First-principles data

BaTiO3 with the perovskite structure, (110) film, -2% biaxial epitaxial strain, Amm2, apc ≤ bpc by DFT (PBEsol) (remark: the same calculation in PBEsol on the r2SCAN+rVV10 structure missed its lab check) => clamped-ion permittivity ε∞,a 6.03, ion-clamped dielectric constant along b 6.03, optical dielectric constant along the c axis 6.44